Si(111):Cl (one Cl atop each top-layer Si atom) at an added Cl coverage of 3.5 per nm², reaction 1/2 Cl2(g) → Cl(surface), 1.15 nm² supercell by HSE06//r2SCAN+rVV10 (remark: r2SCAN+rVV10 missed its lab check on metals; a rebuilt layer, which a real surface needn't reach) -> integral reaction energy at this coverage, averaged from zero coverage -0.57 eV, mean energy of reaction for raising the coverage from 1.7 per nm² to this value -0.97 eV
rearranged form of amorphous Si3N4 with F and NH, after replacing 3.4 N per nm² by 3 F each, reaction N(surface) + 3/2 F2(g) → 3 F(surface) + 1/2 N2(g), 1.16 nm² cell by rev-vdW-DF2//r2SCAN+rVV10 (remark: not checked against measurements; a rebuilt layer, which a real surface needn't reach; its edge-sharing tetrahedra may be unusually reactive; one patch of a glass that a learned potential made) -> integral reaction energy at this coverage, averaged from zero coverage -10.83 eV